With r2SCAN, we obtain for Au₄RuSc₅ [P4/mmm, no. 123] (remark: metallic, and in good metals electrons carry most of the heat) a Pugh's ratio B/G of 2.85, a v_l of 4.27 km s⁻¹, a v_t of 2.09 km s⁻¹, an average elastic wave velocity v_m of 2.34 km s⁻¹, a T_D of 263 K and a minimum phonon thermal conductivity of 0.67 W/(m K).